DFT results

In2Ga3As2Sb3 (R3m, #160), (10-10)-plane biaxial strain: +0.5% | r²SCAN0 | calculated band gap 0.46 eV
aluminum phosphide (P42/mnm, #136), (100)-plane biaxial strain: -1.5% | HSE06 | calculated smallest direct gap 2.757 eV [measured: unstrained AlP (zincblende, F-43m): smallest direct gap 3.62 eV (298 K)]
Ba2SrCaS4 (P2/m, #10), +2.25% axial strain in the [100] direction | PBEsol | volume 28.3 Å³ per atom
YGaAl3N5 (Imm2, #44), (100)-plane biaxial strain: +1.5% | HSE06 | calculated band gap 3.09 eV
D022 VPd3 (I4/mmm, #139) | HSE06 | lowest optical phonon at the zone centre (negative if imaginary) 141.4 cm⁻¹
LaCuS2 (P3m1), +2.25% shear strain between [0001] and [1-100] | HISS (remark: without LO-TO splitting) | top optical phonon 318 cm⁻¹
K3Ta2BiO9 (P-3m1, #164) | HISS | mean electron mass 0.49 electron masses
Ca2PtRh3 (R-3m, #166) | r2SCAN | resistivity from phonons at 300 K (in the basal plane) 25.71 μΩ cm | resistivity from phonons at 300 K (along c) 19.94 μΩ cm | electron-phonon coupling constant λ 0.481 | electrons' mean free path at 300 K 6.909 nm